First-principles data

LaAgSi (P-62m) | DFT (r2SCAN) | ρ: 6.63 g/cc | energy relative to competing phases: 59 meV atom⁻¹ | E_coh: 4.39 eV per atom | electronic DOS g(EF): 0.11 per eV per atom
rhombohedral PbMgB2O6 (R-3, #148) | r²SCAN+rVV10 | ρ: 5.78 g/cc | energy relative to competing phases: -19 meV atom⁻¹ | E_coh: 5.76 eV per atom
1.5 µm Ga2AsP film with a doping density of 1 × 10^15 cm^-3 | diode avalanche simulation with ionisation coefficients from HSE06-matched PBE bands and PBE phonons | voltage at breakdown: 62.1 V
tetragonal Rh2USi2 (I4/mmm, #139) | DFT (r2SCAN) | formation energy per atom: -1.0 eV per atom
HfO2: monoclinic HfO2 with 1 F and 2 H added, and 1 O removed, in charge state +1, structure dd9aef | Our DFT code (PBEsol) | E_rel (start = 0): 0.26 eV
(11-21) hexagonal Au5K surface (P6/mmm, #191) | DFT (r2SCAN) | surface formation energy: 0.8 J/m²
nadorite (PbSbO2Cl) | HSE06+D3 | total magnetic moment per atom: 0.0 μ_B/atom
palladium (111) facet at a temperature of 180 °C and a strain of −2% | Our DFT code (PBE) | d-band center εd: -1.89 eV | minimum site-exchange energy with the second layer: 0.00 eV | M–CO stretching frequency of atop CO: 456 cm^-1 | C–O stretch frequency of on-top CO: 2062 cm^-1
ScAlCO (P3m1), (11-20) surface | band alignment in G0W0 (on r²SCAN's bands) | quasiparticle ionisation energy (IE) from G_0W_0: 4.95 eV | electron affinity χ of the lowest-energy surface from G_0W_0: 2.51 eV
neutral VV center in 3C-SiC with Ge at the cap site and Sn at the back site under (−1, −1, +0.5)% strain | VASP (PBE) | D value: 1677 MHz | A_iso(¹³C, C1): 81.2 MHz | carbon-13 dipolar hyperfine constant b at the C1 site: 18.6 MHz
cubic PtLi2Sb (F-43m, #216) | r²SCAN+rVV10 | ρ: 8.85 g/cc | energy relative to competing phases: -24 meV atom⁻¹ | E_coh: 3.75 eV per atom | electronic DOS g(EF): 0.30 per eV per atom
tetragonal RbTe2O4Cl (P4/mmm, #123) | hybrid DFT (HSE06) | computed band gap: 1.3 eV